First-principles data

| Crystal | Case | Method | Remark | Result |
|---|---|---|---|---|
| solid Fe(C16H23Si)2 (C16H23Si has SMILES CC(C)(C)c1c[c-]([Si](C)(C)C)c2ccccc12) | molecular crystal, P21/c, Z = 4 (primitive cell), ordered model of the disordered structure | r2SCAN+rVV10//rev-vdW-DF2 | the same calculation in rev-vdW-DF2 missed its lab check on differences between like compounds | static sublimation energy without vibrational contributions 160.6 kJ/mol; molar enthalpy of sublimation at T = 298 K, taken as the electronic sublimation energy minus 2RT 155.6 kJ/mol |
| sublimation Ga2(C9H14N2)2(Me)2(s) → Ga2(C9H14N2)2(Me)2(g) (C9H14N2 has SMILES CC(C)(C)[N-]Cc1ccc[n-]1) | molecular crystal, SG C2/c, 4 f.u./primitive cell, hypothetical packing modeled on the Al analog | PBE0-D4//rev-vdW-DF2 | the same calculation in rev-vdW-DF2 missed its lab check on differences between like compounds | static sublimation energy without vibrational contributions 145.6 kJ/mol; molar enthalpy of sublimation at T = 298 K, taken as the electronic sublimation energy minus 2RT 140.6 kJ/mol; ΔE_disp (D4 part of the static sublimation energy) 140.6 kJ/mol |